Computed values

Compound  Symmetry  Case  Functional  Remark  Result  measured
triclinic Ni8RhTa2  No. 2  -  GAM  doubtful: the average over energy may be far from the value at the Fermi level itself, and can even change the other way  near-Fermi-level density of states (DOS, window half-width ≈ 0.4 eV) 1.031 states/eV per atom  -
orthorhombic BaCuLuS3  No. 63  -  DFT-r2SCAN  -  theoretical electronic band gap 1.33 eV  -
Na2UO4  Pbam  (100) surface, 8.5 Å film  DFT-r2SCAN  -  specific surface energy 0.59 J/m2  -
CaBiO2I  I4mm  Y substituting for Ca, 1 in 5  DFT-HSE06  doubtful: it includes the strain energy of another functional's geometry  energy of substitution -0.45 eV  -
monoclinic ordered Ga0.6Al0.4P  No. 5  -  DFT-HSE06  -  mean atomic volume 20.5 Å^3/atom  -
G-phase Al12Mn  -  Zn substitutional on Al (Zn_Al), 1-in-24 replacement  r2SCAN+rVV10  -  energy of substitution 0.21 eV  -
monoclinic AsIn6P2Sb3  No. 6  -  DFT-HSE06  -  theoretical widest band gap in the vicinity of the Fermi level 0.247 eV; theoretical E_LUMO − E_HOMO 0.247 eV  -
tetragonal Br3NbO  No. 113  neutral Br vacancy (V_Br) (1-fold site), cell size N_atoms = 40  r2SCAN+D3(BJ)  -  total spin magnetic moment of the cell 1 μ_B; highest spin magnetic moment among all atomic sites 0.248 μ_B  -
La2SnO5  Pbam  -  DFT-PBEsol  -  mean atomic volume 13.4 Å^3/atom  -
BaYCu2Ge2  P-3m1  Ca substituting for Ba, 1 in 4  SG4  -  near-Fermi-level density of states (DOS, window half-width ≈ 0.4 eV) 0.412 states/eV per atom  -
orthorhombic LaO9Ta3  No. 62  neutral La self-interstitial (La_i), cell size N_atoms = 52  DFT-HSE06  -  theoretical widest band gap in the vicinity of the Fermi level 3.621 eV; theoretical E_LUMO − E_HOMO 0.000 eV  undoped LaO9Ta3 (perovskite): band gap = 3.87 eV
tetragonal Ge3Ir4La2Ni  No. 115  -  DFT-HSE06  -  near-Fermi-level density of states (DOS, window half-width ≈ 0.4 eV) 0.429 states/eV per atom  -